{"compound": "4H-SiC", "space_group": "P63mc", "system": "Ti on Si's site, 4H polytype, charge -1, spin 1/2, on the quasi-cubic site of Si, about C1 symmetry, nucleus: C with 3 Si at 1.84 to 1.85 Å and 1 Ti at 2.12 Å, 2.12 Å from the atom with the most spin", "method": "HSE06", "remark": "not fully relaxed; sensitive to the k-mesh", "isotropic ¹³C hyperfine coupling constant [MHz]": -14.0, "¹³C anisotropic hyperfine parameter b (A∥ = a + 2b) [MHz]": -0.84, "atomic spin population (Voronoi partitioning) [electrons]": 0.016, "Ns↑ − Ns↓ in the atom's PAW sphere [electrons]": -0.002, "p-projected spin magnetization within the atom's PAW sphere [electrons]": -0.008}